Calculated properties

beta-O2Sb (space group C2/c, no. 15) by DFT-r2SCAN => magnetization M 0.0 μ_B/atom
cubic H6MgOsZn (space group F-43m, no. 216) by r2SCAN+D3 => magnetization M 0.0 μ_B/atom
KBe2Br3Cl2 (space group C2) by r2SCAN+rVV10 => magnetization M 0.0 μ_B/atom
Yb2Ge (space group Fm-3m) by DFT-r2SCAN (remark: the magnetic order is undecided) => magnetization M 0.1 μ_B/atom
cubic CsN2V (space group Fd-3m, no. 227) by DFT-r2SCAN => magnetization M 0.0 μ_B/atom
tetragonal Al5CuTi2 (space group P4/mmm, no. 123) by DFT-r2SCAN => magnetization M 0.0 μ_B/atom
orthorhombic BiSbYb (space group Cmcm, no. 63) by DFT-PBE => magnetization M 0.0 μ_B/atom
tetragonal LiMnSb (space group P4/nmm, no. 129) by DFT-r2SCAN => magnetization M 0.0 μ_B/atom